LiNbO3-type LiTaO3, (11-20) surface plane, 5.1-Å-thick slab | DFT (LDA) | ionization potential 6.60 eV